[B3LYP-D4/C-PCM with 12 explicit outer waters] aqueous [Cr(C2H4NO2)(OH)(H2O)3]⁺ ion, octahedral, quartet, ligand bound by 1 amine N and 1 carboxyl O; ligand, in any protonation state: glycinate: mean bond length from Cr to the ligand's carboxyl O = 1.965 Å, mean bond length from Cr to the ligand's amine N = 2.068 Å, mean bond length from Cr to hydroxide = 1.937 Å, mean bond length from Cr to water = 2.025 Å, number of hydrogen bonds donated to the outer waters = 8, number of hydrogen bonds accepted from the outer waters = 3